amorphous InGaZnO4 (cooled at 270 K/ps), In atom (bonded to 5 O; to 6 O without the defect; 2.82 Å from the defect) at an O vacancy (charge +2; the missing O was bonded to 2 In and 1 Ga; nearest metals Ga at 2.1 Å, In at 2.4 Å, In at 2.8 Å, Ga at 3.5 Å and In at 3.8 Å) by r²SCAN (remark: not checked against measurements; a learned potential made the glass; includes a lasting rearrangement of the glass; without the cell's charged background, about 0.2 eV higher per unit of positive charge; with the core hole its sign may differ) → initial-state In 1s binding-energy shift (relative to its element's mean in the defect-free film) 0.07 eV, initial-state In 1s binding-energy shift (relative to the same atom without the defect) 0.60 eV